## Cl diffusion along the coincidence interface of Cu(001) with TiN(001), domain-matched at 13:9 surface unit cells, 33.7° twist, TiN carrying strains of 1.5% and 1.5%
RPBE results
remark: the same calculation in r2SCAN missed its lab check; an idealized interface; may depend on the cell's width
activation energy in the easiest direction minus the bulk value: -0.61 eV
ΔQ + E_seg for the direction of lowest activation energy, with ΔQ = Qgb − Q_bulk: -2.30 eV

## Cu diffusion along the coincidence interface of Ru(0001) with bcc Ta(110), commensurate 6:5 supercell, rotated 19.5°, with Ta strained 0.2%/-1.8%
r2SCAN results
remark: this method missed its lab check; an idealized interface; metastable, as the host can rebuild around the defect; may depend on the cell's width
activation energy in the easiest direction minus the bulk value: -1.15 eV
ΔQ + E_seg for the direction of lowest activation energy, with ΔQ = Qgb − Q_bulk: -1.66 eV

## P diffusion along the (21-31) twin boundary in hcp Ru
PBEsol results
remark: the same calculation in r2SCAN missed its lab check; may depend on the cell's width
activation energy in the easiest direction minus the bulk value: -2.38 eV
ΔQ + E_seg for the direction of lowest activation energy, with ΔQ = Qgb − Q_bulk: -4.39 eV

## Co diffusion along the Σ17 (410)[001] symmetric tilt grain boundary in fcc Cu
RPBE results
remark: the same calculation in r2SCAN missed its lab check; may depend on the cell's width
activation energy in the easiest direction minus the bulk value: -1.38 eV
ΔQ + E_seg for the direction of lowest activation energy, with ΔQ = Qgb − Q_bulk: -1.38 eV

## Pt diffusion along the coincidence interface of Cu(111) with β-Si3N4(0001), domain-matched at 9:1 surface unit cells, 0° twist, Si3N4 carrying strains of -0.3% and -0.3%
RPBE results
remark: the same calculation in r2SCAN missed its lab check; an idealized interface; may depend on the cell's width
activation energy in the easiest direction minus the bulk value: -0.21 eV
ΔQ + E_seg for the direction of lowest activation energy, with ΔQ = Qgb − Q_bulk: -0.37 eV

## Zn transport along the Σ7 symmetric tilt grain boundary of fcc Rh (boundary plane (321), tilt axis [-111])
PBEsol results
remark: the same calculation in r2SCAN missed its lab check; may depend on the cell's width
activation energy in the easiest direction minus the bulk value: -1.79 eV
ΔQ + E_seg for the direction of lowest activation energy, with ΔQ = Qgb − Q_bulk: -2.00 eV